SrCaIrGaO6 in Cm by r2SCAN -> magnetization M 0.20 μB/atom
La$_{2}$CaP in R$\bar{3}$m, rhombohedral, (11$\bar{2}$0) face, 6.0 Å film by r2SCAN+SOC -> WF 2.68 eV